DFT results

* Ru(0001) versus a-Al2O3, both bare, initial uptake of bis(cyclopentadienyl)ruthenium with no inhibitor, precursor at 10 Pa: transition-state theory on r2SCAN+rVV10 (no better than guessing on published processes) (remark: this method missed its lab check on sticking probabilities; first steps on ideal surfaces, not a film's selectivity; one patch of a glass that a learned potential made; this approach missed its lab check on selectivity; uptake on Ru(0001) may be too high; uptake on bare Al2O3 may be too low) base-10 logarithm of the ratio of the uptake rate on Ru(0001) to that on bare Al2O3 at 150 °C 21.5